ordered Hf$_{0.5}$Zr$_{0.5}$O$_2$ [I4$_1$/a], (110) face, 5.4-Å-thick slab by DFT-PBE => EA 2.24 eV
Ga$_3$P$_2$As [P3m1], (11$\bar{2}$0) face, 7.8-Å-thick slab by DFT-r2SCAN => EA 4.08 eV
SrCd$_2$PSb [P3m1], (11$\bar{2}$0) face, 6.8-Å-thick slab by vdW-DF-cx => EA 3.47 eV
1T-SnSe2 [P-3m1], sheet, 5 layers by PBE+D3 => EA 5.30 eV; vs measured: SnSe2 (P-3m1): electron affinity 5.18 eV (n-type)